Hf6ReW2Pt3 in Cmmm
functional: LDA
mean density of states in a window of roughly ±0.4 eV centred on EF: 0.619 states/eV per atom

zinc diarsenide in P2_1/c, Pb on the Zn site (Pb_Zn) (site 2 of 2), substitution level 1/8
functional: GW (G0W0@r2SCAN)
computed largest energy gap near the Fermi level: 0.490 eV
computed E_gap (HOMO-LUMO): 0.490 eV
observed: undoped ZnAs2 (P21/c): band gap = 0.92 eV

Cd3Se2Te in Fdd2
functional: HSE06
ΔEf: -0.7 eV/atom

ordered CaNbSn0.25Ge0.75 in Amm2
functional: HSE06
computed band gap: 0.0 eV